At the HSE06 on r²SCAN+rVV10 geometries level, polar o-Hf0.5Zr0.5O2 co-doped on the cation sublattice with Ga (6.25%) and Ta (6.25%) (stress-free, single Hf14Zr14Ga2Ta2O64 special quasirandom structure, lowest-barrier path found without constraints for polarization reversal in 32 formula units) (remark: not checked against measurements) shows a transition-state energy for polarization switching, relative to the initial polar state of 23.5 meV per formula unit. At the LDA level, (In, F) co-doped anatase TiO2 (2 In_Ti + 2 F_O in 8 f.u.) (stress-free P-421m cell, most stable atomic arrangement found, axes from the ideal anatase unit cell (a ≤ b)) (remark: the same calculation in r2SCAN+rVV10 missed its lab check) shows a soft-mode frequency along the a axis of 157 cm⁻¹, a frequency of the soft mode polarized along b of 157 cm⁻¹, a soft-mode frequency along the c axis of 174 cm⁻¹, an a-axis soft-mode contribution normalized to the a-axis ionic dielectric constant of 0.11, a soft-mode share of the b-axis lattice permittivity of 0.11 and a fraction of the c-axis ionic permittivity due to the soft mode of 0.32. According to LAK on r²SCAN geometries, a Ga atom (bonded to 4 O; 3.82 Å from the defect) at interstitial H (charge -1; as a hydroxyl; nearest metals Zn at 2.5 Å, In at 2.6 Å, Zn at 2.6 Å, In at 3.0 Å and Zn at 3.0 Å) in amorphous InGaZnO4 of low density (4.75 g/cm³) (remark: such values missed their lab check; a learned potential made the glass; it may ionize in a larger cell; metals trap two of the electrons, and in HSE06 such forms are almost never as stable as charge +1; the sign means little, as η is near 1) has a ⁷¹Ga QCC (C_Q) of 8.7 MHz. According to RPBE//r²SCAN+rVV10, the reaction Si2H5* → SiH2* + SiH3* (decomposition of an adsorbed fragment; the group's SiH3 moves to a surface Si atom that is three or more bonds from its site, and its Si atom bonds to a surface Si atom that is two bonds from its site) at the two atoms of one dimer (Si-Si2H5 and Si-H) on Si(001)-(2×1), bare except at the reaction site (2.36 nm² supercell) (remark: not checked against measurements; a state with two lone dangling bonds may have a lower, spin-polarized form; other bonds change too) has an energy of the products relative to the reactants of -0.35 eV. According to B2GP-PLYP-D3(BJ)//ωB97X-D3(BJ), the gas-phase dissociative ionization e⁻ + ReI3 → ReI2⁺ + I + 2 e⁻ (remark: not checked against measurements) has a reaction threshold energy from thermochemistry at 0 K of 10.59 eV. According to PBEsol ΔSCF on r²SCAN geometries, an O atom (bonded to 1 Si at 1.66 Å and 2 Hf at 2.23 to 2.27 Å; bonded to the added Si; 2.0 Å into the amorphous HfO2 from the electrode's outer plane) at Si on Ti's site (0.9 Å outside the electrode's outer plane) in a stack of amorphous HfO2 between TiN(001) electrodes with 5.2 more O per nm² (remark: atoms' shifts narrowly missed their lab check; one small model of the interface; the stack has a lower, rebuilt form; includes a wider rearrangement of the stack; atoms move off their sites; the oxide's binding energies are probably too high) has an O 1s XPS peak position in binding energy (EF = 0, calibrated to one measured peak) of 530.66 eV. According to B3LYP-D4/C-PCM with no outer waters, aqueous [Pt(OH)5(H2O)]⁻ (octahedral, singlet) has a min. bond length (Pt-OH) of 1.967 Å, a longest Pt–O(hydroxide) bond length of 2.022 Å and a platinum–water bond length of 2.113 Å. According to B2GP-PLYP-D3(BJ)//ωB97X-D3(BJ), the gas-phase dissociative electron attachment e⁻ + GeHEt2 → GeEt2 + H⁻ (remark: not checked against measurements) has a reaction threshold energy from thermochemistry at 0 K of 1.77 eV. According to r²SCAN-D4//PBE0-D3(BJ), the gas-phase reaction AlH(CH3)I → Al(CH3) + HI (remark: the same calculation in ωB97M-V missed its lab check on main-group barriers; the saddle lies below the separated products) has an activation enthalpy of an individual reaction step at 298 K of 236.2 kJ/mol. At the r²SCAN+rVV10 level, SiH(NMe2)3 adsorbed on Ru(0001), with a full layer of H in fcc hollows (coverage 0.99 × 10¹⁴ cm⁻², molecular state) shows a Q_Bader(adsorbate), net of 0.05 e and a change in work function on adsorption (ΔΦ) of -0.69 eV. At the spin-polarized r²SCAN+rVV10 on geometries relaxed without spin level, an MFM capacitor at 0 V (ferroelectric: tetragonal P4mm KNbO3 (001), both electrodes: Pt (001)) (17 cation planes thick, ending in KO, fcc Pt strained to fit the film, abrupt single-domain model) (remark: the same calculation in HSE06 missed its lab check) shows an EC − EF at the interface that the polarisation points away from of 1.27 eV, an EC − EF at the interface that the polarisation points towards of 0.40 eV, a hole Schottky barrier height with polarization pointing away from the interface of 0.70 eV and a Φp (P pointing toward the interface) of 1.57 eV. At the PBE0-D3(BJ)//ωB97X-D3(BJ) level, the gas-phase dissociative ionization e⁻ + WCl5(NHMe2) → WCl5 + HNMe2⁺ + 2 e⁻ (remark: not checked against measurements) shows a reaction threshold energy from thermochemistry at 0 K of 9.36 eV. At the r²SCAN+rVV10 level, a Zr atom (in a molecule with no bond to the surface; bonded to 4 N) of intact adsorbed Zr(NMe2)4 on a-SiO2 (4.1 Si-CH3/nm²) (at a coverage of 0.69/nm²) (remark: one small patch, and a learned potential made the glass) shows a shortest Zr–N bond of 2.04 Å, a largest bonded Zr–N distance of 2.07 Å and a height along the surface normal, measured from the adsorbate-free slab's topmost heavy atom of 1.9 Å. According to r²SCAN+rVV10 with HSE06 band edges, K on W's site in 2H-WS2 (P63/mmc) (remark: not converged with the cell's size; a lower state may be missing) has a zero-phonon line for hole capture in charge state -2 of 0.83 eV, a Franck–Condon shift for hole capture at charge -2 of 0.04 eV and an emission FWHM at room temperature for hole capture in charge state -2 of 0.11 eV. At the ωB97M-V//PBE0-D3(BJ) level, the gas-phase reaction Rh(tfac)3 → Rh(tfac)2 + tfac (tfac: trifluoroacetylacetonato) (remark: not checked against measurements) shows a BDE_298 of 285.2 kJ/mol, a G(products) − G(reactants) at 298 K and 1 bar of 214 kJ/mol, a G(products) − G(reactants) at 500 K and 1 bar of 164 kJ/mol and a G(products) − G(reactants) at 700 K and 1 bar of 115 kJ/mol. According to HSE06 on r²SCAN geometries, an O atom (bonded to 4 In; 3.60 Å from the defect) at an O vacancy (charge +2; the missing O was bonded to 3 In; nearest metals In at 2.3 Å, In at 2.5 Å, In at 2.6 Å, In at 2.6 Å and Ga at 3.5 Å) in a-InGaO (In:Ga = 3:1) (remark: such values missed their lab check; a learned potential made the glass; the sign means little, as η is near 1) has a C_Q(¹⁷O) of -3.32 MHz. At the rev-vdW-DF2//r²SCAN+rVV10 level, the reaction O-H* + benzaldehyde → O-(benzaldehyde·H)* on amorphous HfO2 surface with an OH density of 6.7 nm⁻² (surface cell area 1.19 nm²) (remark: not checked against measurements; one patch of a glass that a learned potential made) shows a final-state energy with products adsorbed, relative to reactants at infinite separation of -0.60 eV. At the r²SCAN level, an O atom (bonded to 1 In, 1 Ga and 2 Zn; to 1 In, 1 Ga and 1 Zn without the defect; 3.98 Å from the defect) at interstitial H (charge -1; as a hydroxyl; nearest metals Zn at 2.3 Å, Zn at 2.4 Å, In at 2.5 Å, Zn at 2.8 Å and Zn at 3.1 Å) in amorphous In-Ga-Zn oxide (In:Ga:Zn = 1:1:2) (remark: such values missed their lab check; a learned potential made the glass; metals trap two of the electrons, and in HSE06 such forms are almost never as stable as charge +1) shows a C_Q(¹⁷O) of 2.31 MHz and an EFG asymmetry parameter η of 0.46. At the harmonic transition-state theory on optB88-vdW//rev-vdW-DF2 level, *SiI2CH3 → *SiICH3 + *I on TaSi2(10-12) (Si-terminated) (remark: the same calculation in rev-vdW-DF2 missed its lab check on barriers) shows a log10(k1/s⁻¹), forward step, T = 200 °C of 11.6, a log10(k1/s⁻¹), forward step, T = 300 °C of 11.8 and a log10(k1/s⁻¹), forward step, T = 400 °C of 12.0. At the RPBE//r²SCAN+rVV10 level, the reaction Zn(acac)* + Hacac(g) → Zn(acac)2* + H* (on O) at a top Zn atom (originally bonded to 3 O) on bare wurtzite ZnO(10-10) (1.34 nm² cell) (remark: not checked against measurements; a state may be metastable; crowded by its periodic images) shows a reaction energy of ligand uptake of -0.12 eV. At the RPBE//rev-vdW-DF2 level, RuO3(OH) adsorbed on Al-terminated RuAl(100) (remark: the same calculation in rev-vdW-DF2 missed its lab check) shows a formation energy referenced to solid Ru and gas-phase H2O and H2 of -0.96 eV. At the transition-state theory on optB88-vdW//r²SCAN+rVV10 level, MoCl5 adsorbed on a full inhibitor layer of tris(dimethylamino)(methyl)silane (bound by SiMe(NMe2)3 → SiC5H15N2* + C2H6N*; 1.3 per nm²) on bare Mo(110) (1.54 nm² cell) (remark: not checked against measurements; the adsorbed precursor is ionized, so this holds only at about one per cell; with estimated vibrations) shows an Arrhenius Ea for molecular desorption at 400 °C of 1.97 eV, a log10 of the rate constant for non-dissociative desorption in s⁻¹ at 250 °C of -2.1, a log10 of the rate constant for non-dissociative desorption in s⁻¹ at 400 °C of 2.1 and a log10 of the rate constant for non-dissociative desorption in s⁻¹ at 550 °C of 4.8. According to HSE06 (partly with r²SCAN force constants) + T-matrix and Boltzmann transport, B at an interstitial site in w-AlN (charge state +3, free-carrier scattering neglected, defect concentration 1 × 10²⁰ cm⁻³, T = 300 K, RTA) (remark: the same calculation in r2SCAN missed its lab check on dopants that give free carriers; the defect's scattering is probably a little low; from a small supercell, whose images affect the defect strongly) has a phonon frequency at 50% thermal conductivity accumulation of 2.8 THz and a Λph at 50% cumulative κph of 840 nm. At the ωB97M-V//ωB97X-D3(BJ) level, gaseous Ru(CO)4(OH2) (name: aquatetracarbonylruthenium) shows a contribution of ruthenium 4d atomic orbitals to the molecular orbital that loses an electron on vertical ionization of 50 %, a contribution of carbon 2p atomic orbitals to the molecular orbital that loses an electron on vertical ionization of 21 %, a contribution of oxygen 2p atomic orbitals to the molecular orbital that loses an electron on vertical ionization of 15 %, a contribution of carbon 2s atomic orbitals to the molecular orbital that loses an electron on vertical ionization of 10 %, a weight of the vertical-ionisation hole orbital outside the span of the occupied free-atom shells of 5 % and a root-mean-square radius of the orbital emptied on vertical ionisation of 1.7 Å. According to optB88-vdW//rev-vdW-DF2, the reaction 1/2 Co2(CO)8(g) + 2 SiH3CH3(g) → CoSi2(s) + 4 CO(g) + 2 H2(g) + 2 CH4(g) (remark: this method missed its lab check, putting depositions too far uphill) has a ΔE_elec of reaction of 1.18 eV, a reaction Gibbs energy at 200 °C with all gaseous species at partial pressures of 1 bar of -2.30 eV, a reaction Gibbs energy at 300 °C with all gaseous species at partial pressures of 1 bar of -2.98 eV and a reaction Gibbs energy at 400 °C with all gaseous species at partial pressures of 1 bar of -3.66 eV. At the PBEsol on HSE06 geometries level, a Hf vacancy in zircon-type HfSiO4 (charge +2, spin 1, about C2 symmetry, nucleus: Si with 4 O at 1.60 to 1.70 Å, 1.7 Å from the atom with the most spin, mean of 2 alike) (remark: the state is in doubt) shows a net spin within the atom's Voronoi cell of -0.006 electrons. According to collision-limit rate theory on r²SCAN-D4//ωB97X-D3(BJ), the gas-phase ligand exchange Ni(tmeda)Cl2 + BH3 → NiH(tmeda)Cl + BH2Cl (tmeda: tetramethylethylenediamine) (remark: not checked against measurements; no saddle was found, and the real rate may be far lower; a ground state's spin is unsure) has a log10 of an upper limit on the rate constant (cm³ molecule⁻¹ s⁻¹) at 100 °C in the high-pressure limit of -17.2, a log10 of an upper limit on the rate constant (cm³ molecule⁻¹ s⁻¹) at 200 °C in the high-pressure limit of -15.2, a log10 of an upper limit on the rate constant (cm³ molecule⁻¹ s⁻¹) at 300 °C in the high-pressure limit of -14.0 and a log10 of an upper limit on the rate constant (cm³ molecule⁻¹ s⁻¹) at 400 °C in the high-pressure limit of -13.1. At the HSE06 + transition-state theory with r²SCAN prefactors level, V_O in a-Ga-Zn-O (Ga:Zn = 1:1) (averaged across samples) (remark: a learned potential made the glass; not checked against measurements) shows a log10 of the defect diffusion coefficient in cm²/s for charge state +2 at 100 °C of -25.0, a log10 of the defect diffusion coefficient in cm²/s for charge state +2 at 200 °C of -19.9, a log10 of the defect diffusion coefficient in cm²/s for charge state +2 at 300 °C of -16.6 and a log10 of the defect diffusion coefficient in cm²/s for charge state +2 at 400 °C of -14.4. At the rev-vdW-DF2 level, CH3N(CH2)CH2CHN(C)CH3 adsorbed on Al/Co-terminated CoAl(110) shows an adsorbate net charge from Bader charge analysis of -1.26 e, an adsorption-induced work function shift Δφ for a surface area of 0.91 nm² per adsorbate of -1.59 eV and an ω_max of the adsorbate (harmonic) of 3027 cm⁻¹. According to optB88-vdW//rev-vdW-DF2, the reaction N2H4* + CH3O* → CH3OH* + NH2NH* on N-terminated ε-TaN(10-11) (remark: not checked against measurements) has a reaction energy with each species adsorbed separately of 0.35 eV. At the r²SCAN+rVV10 level, zinc blende AlN with Ca on 4.17% of the cation sites and Ti on 4.17% of the cation sites (stress-free, one quasi-random Al44Ca2Ti2N48 cell) shows a cell volume per cation of 21.44 Å^3. At the r²SCAN level, Ta (Im-3m, no. 229) (under uniaxial compression along [110], all other stress components relaxed) shows a minimum Ta–Ta distance at maximum stress among atoms that are neighbors in the unstrained crystal of 2.73 Å and a longest Ta–Ta bond length at peak stress (bonds as defined in the unstrained crystal) of 3.56 Å.